Computed values

Calculations on aluminum on the magnesium site (AlMg) in MgSnSSe in R3m (1 of 7 replaced) with PET-OMAD-S+D3(BJ) (machine-learned potential) yield a substitutional energy of 1.13 eV.

With SevenNet-l3i5 (machine-learned potential), we obtain for substitutional gold (AuLi) (site 1 of 2) in Sm-type lithium (1 of 48 replaced) a substitutional energy of -1.54 eV.

Calculations on titanium on the hafnium site (TiHf) in HfPtSi in Pnma (1 of 8 replaced) with MACE-MPA-0 (machine-learned potential) yield a substitutional energy of 0.31 eV.

Calculations on tin on the aluminum site (SnAl) (site 1 of 7) in Al7P2As5 in R3m (1 of 21 replaced) with SCAN (remark: doubtful: it includes the strain energy of another functional's geometry) yield a substitutional energy of 2.26 eV.